First-principles data

When Ca6Ge2SO (C2/m) is calculated with DFT-LDA, the electron effective mass is 0.21 electron masses.

We ran DFT (PBEsol) on cubic K4Br3Cl (#229) and found that its electron effective mass is 0.34 electron masses.